Calculated properties

According to DFT-r2SCAN, ScPt2Al in P63/mmc has a volume of 17 Å³ per atom.

According to r2SCAN+U, HeCoF3 in Cmmm, No. 65 has a volume of 11 Å³ per atom.

At the DFT-r2SCAN level, CaGeF6 in R-3, No. 148 shows a formation energy of -3.3 eV per atom.

At the a fit to the RPA's screening (on r2SCAN's bands) level, Li2MgS2 in P63mc, No. 186 shows an inverse range of the screening of 1.18 Å⁻¹.

At the r2SCAN+rVV10 level, FrAgAt2 in I-4m2, No. 119 shows a density of 7.02 g/cm³ and an energy above competing phases of 25 meV/atom.

According to DFT-HSE06, Cs2Pd in P63/mmc, No. 194 has a computed least direct gap of 1.52 eV.

According to DFT-r2SCAN, gamma′-trinickel aluminide in Pm-3m, No. 221 has a density of 7.69 g/cm³, an energy above competing phases of -50 meV/atom, a cohesive energy of 4.81 eV/atom and a states at Fermi level of 0.51 per eV per atom. Experimentally, it has a density of 7.5 g/cm³ and a cohesive energy of 4.62 eV per atom (L1_2).

At the r2SCAN+rVV10 level, Al2HfS4 in P3m1 shows a volume of 22 Å³ per atom.

At the DFT-r2SCAN level, BaFe2S4 in I422, No. 97 shows a formation energy of -1.2 eV per atom.

According to r2SCAN+U, FePdF6 in C2/c, No. 15 has a volume of 18 Å³ per atom.

At the DFT-PBE level, Cs3MoF6 in P-31c, No. 163 shows a magnetic moment of 0.3 μB per atom.

At the r2SCAN+rVV10 level, Na2W4O13 (sodium tetratungstate) in P-1, No. 2 shows a bulk modulus of 68 GPa.

At the DFT-PBE level, Ta2Os4IrPt in I4/mmm, No. 139 shows a volume of 15 Å³ per atom.

At the DFT-HSE06 level, Tl2YCuTe3 in P63/mmc, No. 194 shows a computed band gap of 0.8 eV.

According to DFT-r2SCAN, Cs2Cu2PdO4 in P21/m, No. 11 has a computed band gap of 1.1 eV.

According to DFT-r2SCAN, Rb2AgNbS4 in Fddd, No. 70 has a formation energy of -1.2 eV per atom.

At the r2SCAN+U+rVV10 level, MnZrBr6 in R-3 shows a largest atomic moment of 4.55 μB, a magnetisation of 0.00 T and a lead of parallel spins over the best other order of -2 meV per magnetic atom.

According to DFT-r2SCAN, LiHoSe2 in R-3m, No. 166 (remark: 4f moments left out) has a magnetic moment of 0.0 μB per atom.

According to DFT-HSE06, ZrIBr in R3m, No. 160 has a computed least direct gap of 1.75 eV.

According to DFT-PBE, ErMg2 in I4/mmm has a density of 4.68 g/cm³, an energy above competing phases of 23 meV/atom and a states at Fermi level of 0.86 per eV per atom.

According to Slack's formula on r2SCAN+rVV10's elastic constants, Rb2PbCl6 in Fm-3m has a lattice thermal conductivity at 300 K by Slack's formula of 0.8 W/(m K).

According to DFT-PBE, CrHfTaO6 in Fdd2, No. 43 has a formation energy of -2.8 eV per atom.

According to r2SCAN+rVV10, Cs6InAs3 in P21/m, No. 11 has a magnetic moment of 0.0 μB per atom.

According to r2SCANh, PbF2 (plumbous fluoride) in P4/nmm, No. 129 has a formation energy of -2.5 eV per atom. Experimentally, PbF2 (orthorhombic, Pnma) has a formation enthalpy of -677 kJ/mol (298 K).

According to G0W0@r2SCAN, before the exciton, NaMg2PS in P3m1, No. 156 has a computed band gap by G0W0, before the exciton of 2.83 eV.

At the PBE+U level, FeCrWO6 in P-421m, No. 113 shows a magnetic moment of 0.0 μB per atom.

According to DFT-r2SCAN, RuNbO4 in Pc, No. 7 has a largest altermagnetic splitting of 0.45 eV, a mean altermagnetic splitting of 0.098 eV and a lead of the best altermagnetic order over the best other of 0.0 meV per magnetic atom.

At the r2SCAN+D4 level, TeBr4 (tellurium(IV) bromide) in I-43m, No. 217 shows a computed band gap of 2.8 eV.

At the r2SCAN+U level, KMoF4 in Cmcm, No. 63 shows a density of 3.43 g/cm³ and an energy above competing phases of -9 meV/atom.

According to r2SCAN+U, Sr2CrRuO6 in P4/mmm has a computed least direct gap of 0.81 eV.

At the DFT-r2SCAN level, Au2ZrAl in Fm-3m shows a computed band gap of 0.0 eV.

At the r2SCAN+rVV10 level, Ca2CrOsO6 in R-3, No. 148 shows a magnetic moment of 0.0 μB per atom.